DFT results

Formula & Symmetry & System & Theory & Remark & Surface energy per unit area [J/m2] \\
\hline
rhombohedral NbAu4 & R-3m & (0001) surface, 11.9 Å slab & BEEF-vdW & doubtful: it includes the strain energy of another functional's geometry & 0.5 \\
triclinic BaI4 & P-1 & (100) surface, 23.0 Å slab & optB88-vdW & doubtful: it includes the strain energy of another functional's geometry & 0.3 \\
tetragonal Mg2TaPt3 & P4/mmm & (110) surface, 8.1 Å slab & HSE06 hybrid DFT & doubtful: it includes the strain energy of another functional's geometry & 1.9 \\
tetragonal ordered In0.6Al0.4As0.2Sb0.8 & I-4m2 & (100) surface, 6.7 Å slab & WC & doubtful: it includes the strain energy of another functional's geometry & 0.6 \\
tetragonal TiRu5Al4 & P4/mmm & (110) surface, 8.5 Å slab & PET-OMAD-S (machine-learned potential) & - & 2.4 \\
Zr2TiRuN4 & P21/m & (100) surface, 10.2 Å film & HSE06 hybrid DFT & doubtful: it includes the strain energy of another functional's geometry & 2.4 \\
2H-CuAlO2 & P63/mmc & (10-10) surface, 12.3 Å film & rigid-ion Morse (force field) & - & 1.1 \\
tetragonal Zr4AuIn3 & P4/mmm & (110) surface, 6.6 Å slab & HSE06 hybrid DFT & doubtful: it includes the strain energy of another functional's geometry & 1.4 \\
tetragonal TiTa2Ge2 & P4/mbm & (100) surface, 10.1 Å slab & PET-MAD-S 1.6 (machine-learned potential) & - & 2.5 \\
CaPd4In2 & P42/mnm & (100) surface, 7.8 Å film & HSE06 hybrid DFT & doubtful: it includes the strain energy of another functional's geometry & 1.1 \\
monoclinic Rh5Sn & C2/m & (010) surface, 5.8 Å slab & vdW-DF-cx & doubtful: it includes the strain energy of another functional's geometry & 2.5 \\
trigonal Eu2O2S & P-3m1 & (11-20) surface, 7.7 Å slab & DFT (PBEsol) & - & 1.0 \\
monoclinic Au4AgSn & C2/m & (100) surface, 9.6 Å slab & HSE06 hybrid DFT & doubtful: it includes the strain energy of another functional's geometry & 0.7 \\
L12 TaCo3 & Pm-3m & (311) surface, 6.5 Å film & r2SCAN meta-GGA & doubtful: it includes the strain energy of another functional's geometry & 2.8 \\
trigonal Hf3NbAl2 & P-3m1 & (10-10) surface, 8.3 Å slab & r²SCAN+D3(BJ) & - & 2.5 \\
tetragonal ordered Mg0.4Cd0.2Zn0.4Te & I-4m2 & (100) surface, 8.9 Å slab & HSE06 hybrid DFT & - & 0.3 \\